Calculations on a sodium–carbon defect pair (Na_i–C_Si) in alpha-quartz SiO2 (charge 0, C1 symmetry, local vibrational mode: the highest of 2, mainly a stretch of O-C) with RPBE at r2SCAN's lattice (remark: its lab check passed, but had no case like this) yield a wave number within the harmonic approximation of 1307 cm-1.

Calculations on the band of the wag of BH2 bonded to Si (one mode per cell) at the reacting site after the step BH3(g) → BH2* + H* (at an adatom and the nearest rest atom (bare Si and bare Si)) on clean Si(111)-2×2 with adatoms (1.5 nm² cell) with rev-vdW-DF2 (remark: the product may have lower forms) yield a wave number (harmonic) of 845 cm-1.

Calculations on the band of the antisymmetric C-H stretch of CH3 bonded to C (4 modes per cell) at the reacting site after the step N-H* + Hf(MeCp)2Me(OMe) → N-Hf(MeCp)2(OMe)* + CH4 on β-Si3N4(0001) with 6.0 NH2 and 6.0 NH per nm² (1.5 nm² cell) with PBEsol (remark: such values missed their lab check in r2SCAN+rVV10; the product may have lower forms) yield an intensity-weighted mean harmonic frequency of 3020 cm-1.

With PBEsol, we obtain for the band of the antisymmetric Hf-Cl stretch of Cl bonded to Hf (2 modes per cell) at the reacting site after the step Si-H* + HfCl4 → Si-HfCl3* + HCl on Si0.5Ge0.5(100)-(2×1), with one H on each dimer atom (1.2 nm² cell) (remark: one random arrangement of the alloy; the product may have lower forms) an intensity-weighted mean harmonic frequency of 392 cm-1.

Calculations on the band of the scissor of OH2 bonded to Al (the higher in wavenumber of 2 such; one mode per cell) on AlN(0001), with OH on three in four of the top Al atoms and H2O on the rest (1.0 nm² cell) with rev-vdW-DF2 (remark: the slab has an unscreened polarization field) yield a wave number (harmonic) of 1548 cm-1.

Calculations on a hydrogen–tin defect pair (H_i–Sn_Zn) in zincite (ZnO) (charge +1, Cs symmetry, local vibrational mode: the 3rd highest of 4, a bend or wag of H across its bond to O) with RPBE at r2SCAN's lattice yield a wave number within the harmonic approximation of 818 cm-1.

Calculations on the band of the antisymmetric C-H stretch of CH3 bonded to Si (6 modes per cell) at the reacting site after the step O-H* + SiMe3(NMe2) → O-SiMe3* + HNMe2 on 4H-SiC(0001), with one OH on each top Si atom (1.0 nm² cell) with r2SCAN+rVV10 (remark: an idealized termination; the product may have lower forms) yield an intensity-weighted mean harmonic frequency of 3102 cm-1, a 0→1 transition wavenumber (Morse oscillator estimate) of 2974 cm-1 and a harmonic frequency with H replaced by D of 2292 cm-1.

Calculations on gaseous BClI⁻ (singlet, anion of: chloroiodoboron) with ωB97X-D3(BJ) yield a harmonic vibrational frequency of mode 1 of 3 (ascending order) of 148 cm-1, a harmonic vibrational frequency of mode 2 of 3 (ascending order) of 336 cm-1 and a harmonic vibrational frequency of mode 3 of 3 (ascending order) of 600 cm-1.

With r2SCAN, we obtain for a hydrogen–zinc defect pair (H_i–Zn_Ga) in α-GaN (charge 0, C3v symmetry, local vibrational mode: the 3rd highest of 3, mostly of atoms other than the defect's H, in a phonon gap) (remark: its lab check passed, but had no case like this) a wave number within the harmonic approximation of 504 cm-1, a harmonic vibrational frequency of the deuterated defect (H → D) of 494 cm-1 and a harmonic vibrational frequency with one ¹⁴N atom 1.01 Å from the defect's H replaced by ¹⁵N of 492 cm-1.

Calculations on the band of the O-H stretch of OH bonded to two Al (the lower in wavenumber of 2 such; 2 modes per cell) at the reacting site before the step O-H* + HfCl4 → O-HfCl3* + HCl on hydroxylated α-Al2O3(0001), with 15.3 bridging OH per nm² (1.4 nm² cell) with r2SCAN+rVV10 (remark: such values missed their lab check in r2SCAN+rVV10) yield an intensity-weighted mean harmonic frequency of 3806 cm-1, a 0→1 transition wavenumber (Morse oscillator estimate) of 3619 cm-1 and a harmonic frequency with H replaced by D of 2769 cm-1.

Calculations on gaseous ScCl2I (name: dichloroiodoscandium) with ωB97X-D3(BJ) yield a harmonic vibrational frequency of mode 1 of 6 (ascending order) of 66 cm-1, a harmonic vibrational frequency of mode 2 of 6 (ascending order) of 69 cm-1, a harmonic vibrational frequency of mode 3 of 6 (ascending order) of 83 cm-1, a harmonic vibrational frequency of mode 4 of 6 (ascending order) of 264 cm-1, a harmonic vibrational frequency of mode 5 of 6 (ascending order) of 443 cm-1 and a harmonic vibrational frequency of mode 6 of 6 (ascending order) of 492 cm-1.

With PBEsol at r2SCAN's lattice, we obtain for C on O's site next to Ca on Ga's site in beta-Ga2O3 in C2/m (charge 0, at a 6-fold site of Ga and a 3-fold site of O, C1 symmetry, local vibrational mode: the only one, mainly a stretch of O-C) (remark: its lab check passed, but had no case like this) a wave number within the harmonic approximation of 1025 cm-1.

Calculations on F on O's site next to interstitial H in monoclinic HfO2 in P21/c (charge -2, at a 4-fold site of O, C1 symmetry, local vibrational mode: the highest of 3) with r2SCAN yield a wave number within the harmonic approximation of 1724 cm-1 and a harmonic vibrational frequency of the deuterated defect (H → D) of 1226 cm-1.

With ωB97X-D3(BJ), we obtain for gaseous As(O)H2⁺ (singlet, cation of: dihydridooxoarsenic) a harmonic vibrational frequency of mode 1 of 6 (ascending order) of 600 cm-1, a harmonic vibrational frequency of mode 2 of 6 (ascending order) of 648 cm-1, a harmonic vibrational frequency of mode 3 of 6 (ascending order) of 942 cm-1, a harmonic vibrational frequency of mode 4 of 6 (ascending order) of 1123 cm-1, a harmonic vibrational frequency of mode 5 of 6 (ascending order) of 2293 cm-1 and a harmonic vibrational frequency of mode 6 of 6 (ascending order) of 2348 cm-1.

Calculations on the band of the bend of OH bonded to two In (one mode per cell) at the reacting site before the step O-H* + HfCl4 → O-HfCl3* + HCl on hydroxylated bixbyite In2O3(111) surface with 3.4 bridging OH/nm² (1.8 nm² cell) with r2SCAN+rVV10 (remark: such values missed their lab check in r2SCAN+rVV10) yield a wave number (harmonic) of 757 cm-1 and a harmonic frequency with H replaced by D of 567 cm-1.

Calculations on interstitial H in zinc-blende GaAs in F-43m (charge -1, C3v symmetry, local vibrational mode: the highest of 2, mainly a stretch of Ga-H) with r2SCAN yield a wave number within the harmonic approximation of 1512 cm-1, a harmonic mode frequency ω (64-site supercell, Brillouin zone sampled at one point) of 1493 cm-1 and a harmonic vibrational frequency of the deuterated defect (H → D) of 1075 cm-1.

Calculations on S on Ge's site next to interstitial O in diamond-cubic Ge in Fd-3m (at the measured lattice, charge 0, C1 symmetry, local vibrational mode: the 2nd highest of 4) with RPBE yield a harmonic mode frequency ω (64-site supercell, Brillouin zone sampled at one point) of 439 cm-1.

Calculations on gaseous YOBr⁻ (doublet, anion of: bromooxoyttrium) with ωB97X-D3(BJ) yield a harmonic vibrational frequency of mode 1 of 3 (ascending order) of 123 cm-1, a harmonic vibrational frequency of mode 2 of 3 (ascending order) of 220 cm-1 and a harmonic vibrational frequency of mode 3 of 3 (ascending order) of 816 cm-1.

Calculations on the band of the symmetric N-C stretch of CH3 bonded to N (mixed with the rock of CH3 bonded to N; 4 modes per cell) at the reacting site after the step Hf(NMe2)4 → Hf(NMe2)3* + NMe2* on pristine Ru(0001) slab (1.0 nm² cell) with PBEsol (remark: such values missed their lab check in r2SCAN+rVV10; the product may have lower forms) yield an intensity-weighted mean harmonic frequency of 954 cm-1.

Calculations on a hydrogen–hydrogen defect pair (H_i–H_i) in monoclinic ZrO2 (charge 0, C1 symmetry, local vibrational mode: the 2nd highest of 4, a rattling of H2 mixed with its rotation, which is far from harmonic) with r2SCAN yield a wave number within the harmonic approximation of 1219 cm-1 and a harmonic wavenumber with deuterium substituted for both of the defect's hydrogen atoms of 871 cm-1.

Calculations on gaseous OsI2⁺ (sextet, cation of: osmium diiodide) with ωB97X-D3(BJ) yield a harmonic vibrational frequency of mode 1 of 3 (ascending order) of 43 cm-1, a harmonic vibrational frequency of mode 2 of 3 (ascending order) of 223 cm-1 and a harmonic vibrational frequency of mode 3 of 3 (ascending order) of 281 cm-1.

Calculations on gaseous RhI2 (name: rhodium diiodide) with ωB97X-D3(BJ) (remark: a ground state's spin is unsure) yield a harmonic vibrational frequency of mode 1 of 4 (ascending order) of 29 cm-1, a harmonic vibrational frequency of mode 2 of 4 (ascending order) of 30 cm-1, a harmonic vibrational frequency of mode 3 of 4 (ascending order) of 164 cm-1 and a harmonic vibrational frequency of mode 4 of 4 (ascending order) of 292 cm-1.

Calculations on gaseous PF2⁻ (singlet, anion of: phosphorus difluoride) with ωB97X-D3(BJ) yield a harmonic vibrational frequency of mode 1 of 3 (ascending order) of 312 cm-1, a harmonic vibrational frequency of mode 2 of 3 (ascending order) of 654 cm-1 and a harmonic vibrational frequency of mode 3 of 3 (ascending order) of 696 cm-1.